DFT results

According to RPBE, Co at the Σ5 (001) twist grain boundary in fcc Ir (1.35 solute atoms per nm²) (remark: the same calculation in r2SCAN missed its lab check) has a solute segregation energy from its most stable site in bulk Ir to the most favourable segregation site (negative for exothermic segregation) of -0.18 eV.